H2 adsorbed on amorphous Al2O3 with 7.2 OH per nm², coverage 0.90 per nm², intact | r2SCAN+rVV10 (remark: one small patch, and a learned potential made the glass; the surface is metastable, as it has a lower form) | surface preparation energy (distortion to the adsorption geometry): 0.00 eV | molecular deformation energy on adsorption: 0.00 eV | interaction term of the adsorption energy, with adsorbate and surface in their deformed geometries: -0.13 eV | E_ads,nl (nonlocal dispersion part of the adsorption energy): -0.07 eV | ΔZPE_ads: 0.08 eV | highest normal-mode wavenumber of the adsorbate in the harmonic approximation: 4297 cm⁻¹
H_i defect in amorphous In-Ga-Zn oxide, cation ratio In:Ga:Zn = 5:1:6, independent structural model 2 with 162 atoms | HISS + transition-state theory with r2SCAN prefactors (remark: a learned potential made the glass; the activation energy is too high, to judge by measurements) | log10 of the defect diffusion coefficient in cm²/s for charge state +1 at 100 °C: -16.1 | log10 of the defect diffusion coefficient in cm²/s for charge state +1 at 200 °C: -12.7 | log10 of the defect diffusion coefficient in cm²/s for charge state +1 at 300 °C: -10.6 | log10 of the defect diffusion coefficient in cm²/s for charge state +1 at 400 °C: -9.3
tetragonal (P4mm) PbTiO3(001) sandwiched between SrO-terminated SrIrO3(001) electrodes under short-circuit conditions, abrupt interfaces, cubic-phase perovskite SrIrO3 strained to match a single-domain, TiO2-terminated film of 17 cation planes | RPBE on r2SCAN+rVV10 geometries (remark: the same calculation in r2SCAN+rVV10 missed its lab check; carriers spilled into the film in r2SCAN+rVV10, so barriers and fields reflect a pinned band edge, not the interface; includes any change in the interface's bonding) | Φn(P away from electrode) − Φn(P toward electrode): 1.30 eV
aqueous species SiF2(OH)3⁻, trigonal-bipyramidal geometry, singlet state | B3LYP-D4/C-PCM with 12 explicit outer waters | av. Si–F bond distance: 1.737 angstrom | mean Si–OH bond distance: 1.674 angstrom | number of hydrogen bonds accepted from the solute by outer-shell water molecules: 3 | total number of HBs accepted from the outer solvating waters: 6
initially unpassivated molybdenum (110) surface with chlorine adsorbed to an areal density of 14.3 atoms/nm², reaction 1/2 Cl2(g) → Cl(surface), 0.84 nm² supercell | rev-vdW-DF2//r2SCAN+rVV10 (remark: r2SCAN+rVV10 missed its lab check; a rebuilt layer, which a real surface needn't reach) | mean ΔE_rxn from zero up to this coverage: -2.07 eV | ΔEr averaged over the coverage interval starting at 10.7 nm⁻² and ending at this coverage: -0.78 eV
low-temperature covellite (CuS), structure optimized with r2SCAN, axes chosen so that c > b > a | LAK | vF (Fermi-surface average): 5.08 ×10⁵ m/s
α-quartz SiO2 [P3221], As on Si's site next to N on O's site, charge +1, spin 1/2, about C1 symmetry, nucleus: O with 1 Si at 1.67 Å and 1 As at 1.68 Å, 2.78 Å from the atom with the most spin | hybrid DFT (HSE06) | Fermi contact hyperfine coupling a_iso of ¹⁷O: -1.24 MHz | axial component of the ¹⁷O hyperfine tensor, (A∥ − A_iso)/2: -3.88 MHz | ¹⁷O quadrupole coupling constant: -8.85 MHz | electric field gradient asymmetry parameter: 0.21 | site spin magnetisation (Voronoi-cell integration): 0.017 electrons | local p-channel spin population (PAW-sphere projection): 0.016 electrons
180° ferroelectric domain wall lying in the (10-10) plane of wurtzite AlN, zigzag polarity-inversion boundary (IDB*), +5% strain along both axes perpendicular to the polar axis | r2SCAN+rVV10 | mean Al bond length inside a domain: 1.936 angstrom | mean Al bond length at the domain wall: 1.935 angstrom | mean aluminum bond length at the transition state of the moving domain wall: 1.948 angstrom
SiCl3CH2CHCH2* ⟶ SiCl2CH2CHCH2* + Cl* at the Si-terminated (011) facet of PtSi (lattice constants b < a < c) | rev-vdW-DF2 | transition-state Si–Cl bond length for the bond being broken: 2.63 angstrom | magnitude of the imaginary vibrational wavenumber at the saddle point, slab kept rigid: 123 cm⁻¹ | net Bader charge of the adsorbate at the transition state: -1.52 e | ZPE(TS) − ZPE(reactant state): -0.04 eV
wurtzite GaN [No. 186], defect pair of an As dopant on a N site and a Ga vacancy defect, minimum-energy configuration at every charge state | hybrid DFT (HSE06) (remark: not checked against measurements) | ΔEf (q = -3, EF = E_VBM) at a hydrostatic volume change ΔV/V0 = -1.5%: 257 meV | ΔEf (q = -3, EF = E_VBM) at a hydrostatic volume change ΔV/V0 = +1.5%: -267 meV | ΔE_form (-2% biaxial strain, (001) plane, q = -3, EF at VBM): 256 meV | ΔE_form (+2% biaxial strain, (001) plane, q = -3, EF at VBM): -852 meV | formation energy at -1% strain under [100] uniaxial stress relative to the unstrained crystal, charge state -3, energetically most favourable orientation, Fermi level at the valence band maximum: -71 meV | formation energy at +1% strain under [100] uniaxial stress relative to the unstrained crystal, charge state -3, energetically most favourable orientation, Fermi level at the valence band maximum: -195 meV
additional F atom in a-W2N, gas-phase F2 in equilibrium with the half-filled most stable site, ideal-gas approximation, mean over simulation cells | DFT (r2SCAN) (remark: not checked against measurements; the glass itself settled at a site, which makes this unsure; a most stable site has a host atom moved to another place, and a lower one may have been missed; a cell of the glass isn't fully settled; a learned potential made the glass) | log10 of the gas pressure in bar at 25 °C: -95.7 | log10 of the gas pressure in bar at 100 °C: -74.8 | log10 of the gas pressure in bar at 400 °C: -37.8
gas-phase ion-pair formation e⁻ + AlCl(NMe3) → Al(NMe3)⁺ + Cl⁻ + e⁻ | PBE0-D3(BJ)//ωB97X-D3(BJ) (remark: not checked against measurements) | Eth (thermochemical, 0 K): 6.27 eV
antipolar orthorhombic (Pbca) ZrO2 with Sn on 6.25% of the cation sites, stress-free, one quasi-random Zr30Sn2O64 cell | r2SCAN+rVV10 (remark: not checked against measurements) | relative energy with respect to the ferroelectric Pca2_1 phase: -12.5 meV per formula unit
the aqueous conversion of [NbO(C2H4NO2)(OH)3]⁻ (distorted octahedral, singlet, ligand bound by 1 amine N and 1 carboxyl O) to [NbO2(C2H4NO2)(OH)]⁻ (trigonal bipyramidal, singlet, ligand bound by 1 amine N and 1 carboxyl O), balanced by liquid water; ligand, in any protonation state: glycinate | r2SCAN-D4/SMD//B3LYP-D4 with no outer waters (remark: not checked against measurements) | standard Gibbs energy change (ΔG°, 25 °C): 13.3 kJ mol⁻¹
N on O's site in amorphous InGaZnO4 of low density (4.75 g/cm³), at an O site originally bonded to Ga at 1.86 Å, Zn at 1.96 Å, Zn at 2.00 Å, Zn at 2.07 Å | hybrid DFT (HSE06) (remark: a learned potential made the glass; not checked against measurements, and a related check on crystals missed; one site in one model) | E(+/−) - E_VBM: 0.97 eV
gas-phase DEA channel HfCl3(OCH2CF3) + e⁻ → HfCl3 + OCH2CF3⁻ | ωB97M-V//ωB97X-D3(BJ) (remark: not checked against measurements) | Eth (thermochemical, 0 K): 2.92 eV
silicon atom replacing rhodium at the Σ3 [1-10](112) symmetric tilt grain boundary in RhAl of CsCl type, one segregated atom for every 0.87 nm² of boundary | DFT-PBEsol (remark: not checked against measurements) | E_seg,min (from a substitutional site in bulk RhAl, negative if bound): -1.24 eV
gas-phase dissociative ionization e⁻ + ZnMeBr → ZnBr + CH3⁺ + 2 e⁻ | B2GP-PLYP-D3(BJ)//ωB97X-D3(BJ) (remark: not checked against measurements) | Eth (thermochemical, 0 K): 12.84 eV
h-BN-like Al0.67Sc0.33N with 8.33% La substitution on the cation sublattice, layers constrained to be planar, wz (0001) in-plane lattice, ε∥ = +1%, 1 SQS, Al28Sc16La4N48 | HSE06 on r2SCAN+rVV10 geometries (remark: not checked against measurements) | valence band offset (this phase's VBM minus the wurtzite film's, aligned on the anions): 0.82 eV | lowest unoccupied eigenvalue with the wurtzite film's set to zero (anion alignment): -0.79 eV
SiH2Cl2 adsorbate on a clean bixbyite In2O3(111) slab, coverage 0.56 per nm², reacted: split into SiH2Cl (on O) and Cl (on In), 1 Si-Cl bond opened | RPBE-D3//r2SCAN+rVV10 (remark: not checked against measurements; other products may be lower) | E_ads for reactive adsorption from the gas phase (negative if exothermic): -2.46 eV
2H-WSe2 [P63/mmc], interstitial C | DD-RSH-CAM | d_min(C–Se), q = 0: 1.82 angstrom | d_min(C–Se), q = -1: 1.83 angstrom | d_min(C–Se), q = -2: 1.86 angstrom
the aqueous cleavage of the Hf-O bond of Hf(OH)3-OTi(OH)3 (a cluster model of doped or mixed HfO2) by water, 3 further explicit waters, in pure water, hydrolysis | ωB97M-V/SMD//B3LYP-D4 (remark: this method missed its lab check; includes the metal's uptake of water; the metal may hold too few waters; forms with a further bridge, which can be much lower, were left out) | relative electronic energy of the pre-reactive complex (separated reactants set to zero): -121.4 kJ mol⁻¹ | electronic activation energy ΔE‡ for breaking the Hf–O bond, referenced to infinitely separated reactants: -48.3 kJ mol⁻¹ | Eel(product complex) − Eel(separated reactants): -96.2 kJ mol⁻¹
trigonal Ta2C [No. 164], dissolved Ag, chemical-potential range limited by precipitation of the pure elements or by vacancies forming spontaneously, without other compounds as competing phases | optB86b-vdW on r2SCAN geometries (remark: not checked against measurements; a lower, disordered structure isn't counted; this route is in doubt) | equilibrium Ea for interstitial diffusion from the ground-state site, Ta-rich: 6.95 eV | equilibrium Ea for interstitial diffusion from the ground-state site, C-rich: 7.95 eV
trigonal Ni2Al3 [No. 164], randomly placed Al atoms on Ni sites, 8% of Ni sites, equivalent to 3.0 per 100 total lattice sites, no thermal vibrations, isotropic average | r2SCAN + Kubo-Greenwood on PBEsol geometries (remark: not checked against measurements; the extrapolation to zero broadening is over 20% unsure) | residual (zero-temperature) resistivity: 16.1 μΩ cm | ρ_res/c (c = defect concentration): 5.4 μΩ cm per % of sites
surface reaction SiN(CH3)2_ads → N(CH3)2_ads + Si_ads on NiSi(111) terminated by both Ni and Si atoms | r2SCAN+rVV10//rev-vdW-DF2 (remark: not checked against measurements) | reaction energy with each species adsorbed separately: -0.28 eV
two-atom system of uncharged Rh and Os in free space, energies in the center-of-mass system, collision at zero impact parameter, lowest state found | scalar-relativistic LDA (remark: not checked against measurements; lacks spin-orbit coupling, which matters here) | minimum interatomic separation R_min in a collision at 1 eV: 1.666 angstrom | minimum interatomic separation R_min in a collision at 3 eV: 1.621 angstrom | minimum interatomic separation R_min in a collision at 10 eV: 1.519 angstrom | minimum interatomic separation R_min in a collision at 30 eV: 1.371 angstrom | minimum interatomic separation R_min in a collision at 100 eV: 1.162 angstrom
gaseous TeHI, name: hydridoiodotellurium | binary-encounter-Bethe (BEB) theory on Hartree-Fock orbitals with an ωB97M-V threshold (remark: not checked against measurements) | total cross section for ionization by electron impact at 10 eV: 0.467 Å² | total cross section for ionization by electron impact at 12 eV: 1.57 Å² | total cross section for ionization by electron impact at 15 eV: 3.78 Å² | total cross section for ionization by electron impact at 20 eV: 6.62 Å² | total cross section for ionization by electron impact at 30 eV: 9.61 Å² | total cross section for ionization by electron impact at 50 eV: 11.1 Å²
gas-phase dissociative electron attachment e⁻ + GaH2(NMe3) → GaH(NMe3) + H⁻ | ωB97M-V//ωB97X-D3(BJ) (remark: not checked against measurements) | Eth (thermochemical, 0 K): 1.18 eV
gas-phase reaction In(iPr-amd)3 → In(iPr-amd)2 + iPr-amd, iPr-amd: N,N'-diisopropylacetamidinato | PBE0-D3(BJ) (remark: not checked against measurements) | BDE at 298 K: 329.3 kJ mol⁻¹ | entropy change of the reaction at 298 K and 1 bar: 235 J/(mol K)
electron-induced heterolytic cleavage CHCl → CCl⁺ + H⁻ in the gas phase | r2SCAN-D4//ωB97X-D3(BJ) (remark: not checked against measurements; a ground state's spin is unsure) | Eth (thermochemical, 0 K): 11.78 eV
gaseous GeClBr, name: bromochlorogermylene | ωB97M-V//ωB97X-D3(BJ) | Ge-centred 4p character of the orbital holding the additional electron in the structurally relaxed anion: 84 % | Br-centred 4p character of the orbital holding the additional electron in the structurally relaxed anion: 7 % | Cl-centred 3p character of the orbital holding the additional electron in the structurally relaxed anion: 6 % | root-mean-square orbital radius r_rms of the excess electron (relaxed anion): 1.9 angstrom
gas-phase reaction Al(CH3CH(CH3)O)(CH3)2 + cyclo[NHSiH2NHSiH2] → Al(cyclo[NSiH2NHSiH2])(CH3CH(CH3)O)(CH3) + CH4, second reactant: a molecular model of a silazane ring of two Si; surface modeled: silicon nitride | PBE0-D3(BJ)//ωB97X-D3(BJ) (remark: not checked against measurements; a structure keeps a stray imaginary mode) | ΔHr(T = 298 K): -117.3 kJ mol⁻¹